Simulation summary

Crystal, Symmetry, Case, Theory, Remark, Calculated E_gap [eV], lab value
NbSe2IBr, "P-1, no. 2", "freestanding sheet, 2 layers", HSE06+D3(BJ), -, 1.90, -
LaCoGeN (100) surface, "P4/nmm, no. 129", 3.8 Å film, r2SCAN+rVV10, -, 0.00, -
hafnium tantalum boride (HfTaB4), "P6/mmm, no. 191", -, r²SCAN, -, 0.00, -
hafnium telluride (HfTe), -, "(11-20) surface slab, about 7 Å thick, with Se for the outermost Te", HSE06, -, 0.32, -
tantalum molybdenum nitride (Ta3MoN4), "P2/m, no. 10", "(110) facet, 10.0 Å film", HSE06, -, 0.00, -
AuSn, Pnma, "(100) surface, 4.3 Å film", LDA, -, 0.00, "bulk AuSn (B8_1, P63/mmc): band gap = 0 eV (a metal, no gap)"
intermetallic TiNbNi2Zn2, -, "(10-10) surface slab, about 15 Å thick, with Pt for the outermost Ni", r²SCAN, -, 0.00, -
indium scandium nitride (In5ScN6), "Pmm2, no. 25", -, PBEsol, -, 0.24, -
calcium cobalt tungsten oxide (Ca2CoWO6), "Fm-3m, no. 225", -, WC, -, 0.00, -
iridium platinum germanide (IrPtGe2), "P2_1/m, no. 11", "(010) facet, 7.4 Å film", HISS, -, 0.00, -
calcium chromium oxide (CaCrO3), "Pnma, no. 62", -, PBEsol, not the ground state, 0.00, -
MgAg2GeO4, "I-4, no. 82", -, LDA, doubtful: the gap is so narrow that the bands may be crossed or inverted, 0.09, -
Ba6O5F, "C2/m, no. 12", -, HSE06, -, 0.00, -
intermetallic Ag5Cu, "P-3m1, no. 164", -, optPBE-vdW, -, 0.00, -
intermetallic CaMg6Zn6, "P6/mmm, no. 191", -, PBEsol, -, 0.00, -
Y4SnSbSeS, "P2/m, no. 10", -, vdW-DF2, -, 0.00, -